Calculated properties

r2SCAN run on HfZr2Ni4Bi2Sb2 [I-42m] finished: hole mass (in the ab plane) = 0.42 m_e
r2SCAN run on KBe2AlF8 [R-3m] finished: hole mass (in the ab plane) = 28 m_e, hole mass (along c) = 9.9 m_e
r2SCAN+U run on Ba2Mn(BO3)2 [R-3m] finished: hole mass (in the ab plane) = 1.7 m_e, hole mass (along c) = 3.3 m_e
r2SCAN+rVV10 run on C3H5NO [P21/c] finished: hole mass (along b) = 13 m_e, hole mass (at 14° from c) = 14 m_e, hole mass (at 14° from the normal to the bc plane) = 27 m_e
r2SCAN+rVV10 run on BiSCl [Pnma] finished: hole mass (along a) = 1.2 m_e, hole mass (along b) = 1.6 m_e, hole mass (along c) = 1.7 m_e
r2SCAN run on InF3 [Pnma] finished: hole mass (along b) = 3.0 m_e, hole mass (along a) = 4.3 m_e, hole mass (along c) = 4.7 m_e
r2SCAN+rVV10 run on C5H9NO4 [Ibam] finished: hole mass (along c) = 8.8 m_e, hole mass (along b) = 9.7 m_e, hole mass (along a) = 21 m_e
r2SCAN run on RbKSeO3 [P-3m1] finished: hole mass (in the ab plane) = 10 m_e, hole mass (along c) = 2.6 m_e